First-principles data

- Bi1 Sb1 Te3, neutral antisite Bi on the Sb sublattice in a sheet, periodic cell with 20 atoms: LDA theoretical largest Eg near the Fermi energy 0.746 eV, theoretical HOMO-LUMO energy gap ΔEHL 0.746 eV